Computed values

crystal & symmetry & theory & mass density [g/cc] & decomposition energy (negative if stable) [meV per atom] & cohesive energy of the solid [eV per atom] \\
\hline
Li16Zn8Al16Se37S2 & P1 & r²SCAN+rVV10 & 3.76 & 40 & 3.73 \\
In5RhTe3O18 & C2 & r²SCAN+rVV10 & 6.90 & -4 & 4.44 \\